Formula	Symmetry	Functional	Computed band gap [eV]
Ga2 S1 Si1	I-42d, No. 122	hybrid DFT (HSE06)	2.12